| Crystal | Case | Method | Remark | Oxygen-17 quadrupolar coupling C_Q [MHz] |
|---|---|---|---|---|
| InGaZnO$_4$ (amorphous, low density, 5.53 g/cm³) | O atom (bonded to 2 Ga and 2 Zn at 1.91 to 2.16 Å), pristine structure from quench run 4 | HSE06 on r2SCAN geometries | such values missed their lab check; a learned potential made the glass | 3.79 |